crystal; space group; case; functional; result
MnNi2Zn; I4/mmm; (100) surface, 5.6 Å film; HSE; calculated VBM–CBM gap 0.00 eV
CrPdAs; P-62m, #189; -; PBEsol+DMFT; "largest persistent d-electron local moment in the paramagnet 3.321 μ_B; maximum instantaneous local moment of a d shell 3.599 μ_B"